* MgO, B_Mg-Sc_Mg associate, ground-state structure at each charge state q: HSE06 (remark: not checked against measurements) charge-state +1 relaxation volume, Fermi level pinned to the valence band edge 5.8 Å³, relaxation volume in charge state +1 with the Fermi level at the conduction band minimum 16.1 Å³
* 4H-SiC (P63mc, #186), C_Si-S_C associate, ground-state structure at each charge state q: DD-r2SCAN (remark: not checked against measurements) relaxation volume in charge state 0 1.7 Å³, dE_f/dε for biaxial strain in the (001) plane, tension positive, q = 0 -108 meV/%, lowest slope of formation energy vs. tensile strain among defect orientations, uniaxial stress along [100], charge 0 -92 meV/%, highest slope of formation energy vs. tensile strain among defect orientations, uniaxial stress along [100], charge 0 55 meV/%
* GaN, Ca_Ga-Cd_Ga associate, ground-state structure at each charge state q: DD-r2SCAN (remark: not checked against measurements) charge-state -1 relaxation volume, Fermi level pinned to the valence band edge 19.4 Å³, relaxation volume in charge state -1 with the Fermi level at the conduction band minimum 13.4 Å³, rate of change of the formation energy with equibiaxial tensile strain in (001), charge -1, Fermi level at the top of the valence band -429 meV/%, strain derivative of the defect formation energy for uniaxial stress along [100] (tensile strain positive), charge state -1, EF at the VBM, minimum over defect orientations -146 meV/%, max ∂E_form/∂ε for [100] uniaxial stress, tension positive, maximum taken over orientations, charge state q = -1, εF = VBM -144 meV/%
* zinc-blende ZnSe (F-43m), N on Se's site, in its lowest form at each charge: DD-r2SCAN (remark: not checked against measurements) charge-state -1 relaxation volume, Fermi level pinned to the valence band edge -29.2 Å³, relaxation volume in charge state -1 with the Fermi level at the conduction band minimum -40.4 Å³, rate of change of the formation energy with equibiaxial tensile strain in (001), charge -1, Fermi level at the top of the valence band 100 meV/%, strain coefficient of the formation energy for uniaxial stress along [110], tension positive, charge state q = -1, EF = VBM 51 meV/%